Computed values

According to r2SCAN, a (110)-oriented full-Heusler Fe$_{2}$MnSi surface has a surface energy σ of 2.29 J m-2. At the r2SCAN+U level, CaLa$_{3}$Mn$_{2}$TiNbO$_{12}$ in P2$_{1}$, #4 shows a magnetization M of 0.00 μB per atom. According to r2SCAN, SrPbTc$_{2}$O$_{6}$ in R32, #155 has a cell volume per atom of 12.5 Å3/atom. According to r2SCAN, Zn$_{2}$MoTc$_{2}$N$_{6}$ in Cm, #8 has a formation energy of -0.23 eV/atom.